First-principles data

Crystal & Symmetry & Functional & Formation energy [eV per atom] \\
\hline
In3AlNSb3 & P3m1, No. 156 & hybrid DFT (HSE06) & 0.12 \\